Q: What does HSE give for LiF$_2$H(10-10) in R-3m, #166 (5.2 Å thick film)?
A: The electron affinity is 1.78 eV.

Task: estimate the r²SCAN result for ZnCd$_2$MgSe$_4$(11-20) in P3m1, #156 (4.2 Å thick film).
Answer: electron affinity 3.44 eV

Task: estimate the DFT-LDA result for the (100) surface of In4GaN5 in Imm2 (3.4 Å film).
Answer: electron affinity 4.25 eV

Task: estimate the WC result for BeHgMgS$_3$(11-20) in P3m1, #156 (5.8 Å thick film).
Answer: electron affinity 3.78 eV